r2SCAN run on SrNi2Al [P6_3/mmc, no. 194] finished: worst-axis ρ0λ = 48.9 ×10⁻¹⁶ Ω m²
r2SCAN run on NbPd4Pt4 [I4/mmm, no. 139] finished: Vzz(Nb) = -3.20 ×10²¹ V/m², Nb quadrupolar asymmetry parameter ηQ = 0.00, abs(CQ) for Nb = 24.7 MHz, max. NQR freq. (Nb) = 4.12 MHz, Vzz(Pd) = 4.30 ×10²¹ V/m², Pd quadrupolar asymmetry parameter ηQ = 0.38
r²SCAN+rVV10 run on AgSnSi2Te6 [C2/c, no. 15] finished: formation energy from the elements = 0.0 eV/atom
r2SCAN run on La2Pt3AlSi4 [P-4m2, no. 115] finished: free-carrier plasma energy without interband screening = 4.53 eV, minimum unscreened plasma energy over polarizations = 2.42 eV, lowest plasmon frequency = 15.94 eV, opaque-surface solar absorptance α_sol = 46 %, VLT (10 nm film) = 29 %, spectral width of the indefinite-permittivity range = 0.00 eV
HSE06 run on C10H8Br2Cl2CuN2 [P2_1/c, no. 14] finished: computed minimum direct energy gap = 3.43 eV
r2SCAN run on Ca2Ir3Al [R-3m, no. 166] finished: computed band gap including spin-orbit coupling = 0.00 eV
r2SCAN run on Pd6AgZn [C2/m, no. 12] finished: σ_abs/V for a small spherical nanoparticle in water at λ = 400–700 nm = 18 μm²/μm³, σ_abs/V for a small spherical nanoparticle in water at λ = 700–1350 nm = 4.1 μm²/μm³
r2SCAN run on Gd8Sn3O8 [C2/m, no. 12] finished: average Bader volume of Gd = 16.8 Å³, average Bader volume of Sn = 40.9 Å³, average Bader volume of O = 14.7 Å³
r2SCAN run on La3RhAu2 [C2/m, no. 12] finished: worst-axis ρ0λ = 23.8 ×10⁻¹⁶ Ω m²
r2SCAN run on Sr2PdZn3 [Fmmm, no. 69] finished: Sr 4d projected DOS at the Fermi level (states/eV per Sr atom) = 0.56, Pd 4d projected DOS at the Fermi level (states/eV per Pd atom) = 0.12, Zn 3d projected DOS at the Fermi level (states/eV per Zn atom) = 0.006
r2SCAN run on La5B4N9 [Pbcm, no. 57] finished: average electron effective mass = 1.40 m₀
r²SCAN shifted to the HSE06 gap run on Ba5Ta2O9(O2) [C2/c] finished: direct-transition absorption onset at α = 1 × 10⁴ cm⁻¹ = 5.10 eV, computed absorption threshold measured from the band-gap energy = 0.45 eV, direct-transition absorption onset at α = 10 × 10⁴ cm⁻¹ = 6.14 eV, 589 nm absorption coefficient due to k-conserving transitions = 0.00 per μm, photovoltaic efficiency limit of a 0.5 μm film from direct optical transitions = 0.0 %